{"formula": "CdMg2Zn2Se5", "sg": "R3m", "xc": "SevenNet-l3i5 (machine-learned potential)", "elastic constant C44 [GPa]": 14.48, "Poisson's ratio (Hill average)": 0.339, "longitudinal speed of sound in a polycrystal [km/s]": 4.018, "transverse speed of sound in a polycrystal [km/s]": 1.984, "elastic Debye temperature [K]": 223.2}
{"formula": "monoclinic Ba2BiO6Sb", "xc": "r²SCAN", "formation energy [eV per atom]": -2.24}